First-principles data

rhombohedral Re$_2$S$_3$Se (R3m)
functional: vdW-DF3-opt2
remark: doubtful: it relaxed to a cell whose proportions differ from the given one's by over 8%
density of states within about 0.4 eV of the Fermi level: 0.817 states/eV per atom

monoclinic RhRu$_5$ (C2/m), +2.4% (001) biaxial strain, out-of-plane dimension fixed
functional: HSE
density of states within about 0.4 eV of the Fermi level: 0.759 states/eV per atom

orthorhombic Al$_6$Mn (Cmcm), [001]–[100] shear strain: +2.4%
functional: r2SCAN-L
density of states within about 0.4 eV of the Fermi level: 0.339 states/eV per atom

tetragonal Ba$_5$La$_2$Sn$_8$Sr (I4/mmm)
functional: HSE12
density of states within about 0.4 eV of the Fermi level: 0.408 states/eV per atom

orthorhombic Cu$_2$GeHgTe$_4$ (Aem2)
functional: GGA-PBEsol
density of states within about 0.4 eV of the Fermi level: 0.337 states/eV per atom
energy relative to the I-42m order: 50.21 meV/atom

rhombohedral AlFe$_4$Si$_2$V (R3m), uniaxial [0001] strain of -1.6%
functional: GGA-PBEsol
density of states within about 0.4 eV of the Fermi level: 0.500 states/eV per atom
energy relative to the unstrained cell: 3.332 meV/atom
uniaxial stress, positive in tension: -6.301 GPa

tetragonal Ni$_3$PtY$_4$ (I4/mmm)
functional: r2SCAN+rVV10
density of states within about 0.4 eV of the Fermi level: 0.630 states/eV per atom

monoclinic Hf$_3$PtS$_4$Te$_4$ (P2/m)
functional: DFT-LDA
density of states within about 0.4 eV of the Fermi level: 0.300 states/eV per atom